First-principles data

We ran vdW-DF-C09 on a neutral Cu vacancy in CuFe₂S₃ (space group Pnma) (24-atom supercell, referenced to the pure elements) (remark: doubtful: it includes the strain energy of another functional's geometry) and found that its formation energy is 0.50 eV.

We ran PBEsol on a neutral Ti-on-Mo antisite (site 1 of 4) in TiNbMo6 (space group Amm2) (32-atom cell, from the pure elements) and found that its formation energy is -0.08 eV.